Calculated properties

compound; symmetry; functional; linear thermal expansion coefficient α_c at 300 K calculated with a machine learning interatomic potential [ppm/K]
rock-salt YSe; Fm-3m; a learned potential, quasi-harmonic to first order, on a structure that the potential relaxed and DFT didn't; 12.3
Sc₆MoO₁₂; R3̄; a learned potential, quasi-harmonic to first order, on a structure that the potential relaxed and DFT didn't; 8.1
half-Heusler LiZnAs; F-43m; a learned potential, quasi-harmonic to first order, on a structure that the potential relaxed and DFT didn't; 15.7
Ti₃SiO; Cmcm; a learned potential, quasi-harmonic to first order, on a structure that the potential relaxed and DFT didn't; 7.0
GaTi₃N₂; P6₃/mmc; a learned potential, quasi-harmonic to first order, on a structure that the potential relaxed and DFT didn't; 6.6